Computed values

| Formula | Space group | Case | Functional | Remark | Mean electron effective mass [m_e] |
|---|---|---|---|---|---|
| SnGa2MgN4 | I-42m | - | PBEsol | - | 0.13 |
| AgYSr2S4 | P2/m | - | PBEsol | - | 0.46 |
| V2LuErO8 | I-4 | - | HSE06 | - | 2.18 |
| Al2GaB2N5 | R3m | - | LDA | - | 0.41 |
| MgRbSb | P4/nmm | - | PBEsol | - | 0.28 |
| Zn3Mg2SSe4 | R3m | - | LDA+U | - | 0.14 |
| TiZrSe3S3 | Pm | - | SCAN+rVV10 | doubtful | 0.48 |
| BiSb3Se6 | Cm | - | r2SCAN+D3(BJ) | - | 0.16 |
| Pb3Sn2Se2Te3 | R3m | - | HSE06 | - | 0.14 |
| Ca5Se4Te | Immm | - | r2SCAN | doubtful | 0.40 |
| SiCO4 | C222_1 | - | LDA | - | 0.61 |
| CdZnAt4 | P222_1 | 2/2 SL | PBEsol | - | 0.16 |
| CdK2SiSe4 | I-42m | - | rSCAN | - | 0.24 |
| TlBr2I | P6_3/mmc | - | r2SCAN | - | 0.86 |
| Al2Ag2S3O | Pc | - | PBEsol | - | 0.23 |
| GaAuZr | F-43m | - | LMBJ | - | 0.44 |
| AuYCa2O6 | Fm-3m | - | optPBE-vdW | doubtful | 0.48 |
| ZrGeO4 | Cmmm | - | LDA | - | 0.39 |
| ZrHfMg2N4 | P2/m | - | r2SCAN | doubtful | 0.37 |
| Cd2ZnO3 | Cmc2_1 | - | HSE06 | - | 0.19 |
| RaSnO3 | Pm-3m | - | OFR2 | - | 0.12 |
| Pb2HgI2Cl2 | Cm | - | r2SCAN | - | 0.32 |
| CaSrRbO6I | R3 | - | TASK | - | 0.96 |
| Bi2InSe4Cl | C2/m | - | MS-PBEl | - | 0.21 |